GeAs2S5 in P-1 by r²SCAN+rVV10 -> volume 24 Å³ per atom
Cu2P2O7 in Cmcm by r²SCAN+rVV10 -> largest atomic moment 0.72 μB, magnetisation 0.00 T, lead of parallel spins over the best other order -9 meV per magnetic atom